Computed values

vdW-DF-cx run on VMoC (space group P3m1), neutral V vacancy, 27-atom cell, from the pure elements (remark: doubtful: it includes the strain energy of another functional's geometry) finished: ΔE_f = 4.42 eV
DFT-r2SCAN run on Ir3Co4 (space group R-3m) finished: length of lattice vector a = 2.641 Å, cell parameter along the c axis = 43.84 Å, density ρ = 15.28 g/cc, mean nearest-neighbour distance = 2.521 Å, shortest interatomic distance d_min = 2.454 Å
DFT-HSE06 run on IrRh4(110) surface (space group I4/m), t_film = 8.5 Å finished: work function φ = 4.65 eV
DFT-HSE06 run on BaY3Ru(10-10) surface (space group P63/mmc), t_film = 20.2 Å (remark: doubtful: it includes the strain energy of another functional's geometry) finished: specific surface energy = 0.54 J/m2
HISS run on BaCrS2(100) surface (space group P4/nmm), t_film = 9.1 Å (remark: doubtful) finished: electron affinity = 2.40 eV
DFT-PBEsol run on CsRbY2Se4 (space group P-6m2), neutral vacancy on the Y sublattice (V_Y), 32-atom simulation cell finished: calculated largest energy gap near the Fermi level = 1.497 eV, calculated occupied-unoccupied gap = 0.000 eV
DFT-r2SCAN run on AuTlS2 (space group P4/mbm), Si on the Tl site (Si_Tl), on 1 of 8 sublattice sites finished: length of lattice vector a = 7.455 Å, cell parameter along the c axis = 3.490 Å, avg. dopant–NN distance (14 neighbors) = 3.335 Å, per-atom volume change ΔV/V_0 = -3.786 %
DFT-r2SCAN run on Sc4CuSeS2 (space group P2/m) finished: calculated electronic band gap = 0.00 eV
DFT-r2SCAN run on HfZrTiIn (space group Pmmm) finished: average volume per atom = 20.6 A^3/atom
EAM (force field) run on Ti6W3Co2Ni (space group Cmmm) finished: average volume per atom = 15.6 A^3/atom
DD-RSH-CAM run on BeAg2I4 (space group I-42m), Br on the I site (Br_I), with 25% bromine finished: calculated largest energy gap near the Fermi level = 4.629 eV, calculated occupied-unoccupied gap = 4.629 eV
GAM run on SrAgTaS4(100) surface (space group P21/m), t_film = 11.8 Å finished: specific surface energy = 0.45 J/m2
PET-OMat-S (machine-learned potential) run on Ca2Ir2InSn3 (space group Cm), neutral vacancy on the Ca sublattice (V_Ca) (next to 3 In, 3 Ir and 7 Sn), 32-atom supercell, elemental reference states finished: ΔE_f = 2.45 eV
DFT-HSE06 run on MgZr2 (space group C2/m), Hf on the Zr site (Hf_Zr), on 1 of 24 sublattice sites finished: energy of substitution = 0.01 eV
DFT-PBEsol run on Ni6BSn2 (space group Fm-3m) finished: enthalpy of formation = -0.28 eV/atom
DFT-r2SCAN run on Y4Bi3 (space group I-43d) finished: electronic DOS in a window of about ±0.4 eV centered on the Fermi energy = 0.936 states/eV per atom
DFT-HSE06 run on InAl2NAs2, (11-20) film, slab thickness of about 8 Å, indexed in the ordered cell, As atoms nearest the surface replaced with Sb finished: calculated minimum direct energy gap = 1.683 eV
HISS run on Hg3ZnTe4 (space group R3m) finished: calculated electronic band gap = 0.56 eV
r²SCAN+D3(BJ)-ATM run on AgZnGa (space group P3m1) finished: enthalpy of formation = 0.04 eV/atom
DFT-PBEsol run on SiSe2 (space group P21/c), Pd substituting for Si (site 2 of 2), 1 in 8 (remark: doubtful) finished: total spin moment m_s of the cell = 0.123 μB, max. atomic spin moment m_s = 0.070 μB
r²SCAN+D3(BJ)-ATM run on CaNb2O6 (space group C2/m), (010) surface, 7.6 Å film finished: VBM depth below vacuum = 6.87 eV
DFT-r2SCAN run on AuCoO2 (space group P63/mmc) finished: length of lattice vector a = 2.882 Å, cell parameter along the c axis = 12.18 Å
DFT-PBEsol run on MgS2 (space group R-3m) finished: average volume per atom = 20.2 A^3/atom
DFT-r2SCAN run on KAuCl2(100) surface (space group C2/m), t_film = 16.3 Å finished: electron affinity = 2.75 eV
DFT-HSE06 run on In8P5Sb3 (space group Pm), neutral P on the Sb site (P_Sb) (site 2 of 3), 32-atom supercell, elemental reference states (remark: doubtful: it includes the strain energy of another functional's geometry) finished: ΔE_f = -0.43 eV
PBEsol+D3 run on rubidium calcium chloride (RbCaCl3) (space group R3c), (11-20) face, t_film = 11.3 Å finished: calculated minimum direct energy gap = 4.937 eV
DFT-r2SCAN run on orthorhombic CV2(001) surface, t_film = 5.0 Å finished: electronic DOS in a window of about ±0.2 eV centered on the Fermi energy = 0.615 states/eV per atom
DFT-r2SCAN run on In2AlGa3P4As2 (space group C2) finished: compression modulus = 76 GPa
DFT-PBEsol run on IrCo4Al5(110) surface (space group P4/mmm), t_film = 6.1 Å finished: work function φ = 4.95 eV
SevenNet-l3i5 (machine-learned potential) run on Bi6TeO12 (space group R-3), P on the O site (P_O) (next to 1 Te), on 1 of 24 sublattice sites finished: energy of substitution = 3.67 eV
DFT-r2SCAN run on NaZr2TiF11 (space group C2/m), neutral interstitial Ti (Ti_i), 30-atom simulation cell (remark: doubtful: the moment doesn't fit the electron count, so bands are partly filled on this k-mesh) finished: total spin moment m_s of the cell = 3.553 μB, max. atomic spin moment m_s = 1.304 μB
HSEsol run on TiV3C2P2 (space group P3m1), (11-20) surface, 6.1 Å film finished: work function φ = 4.56 eV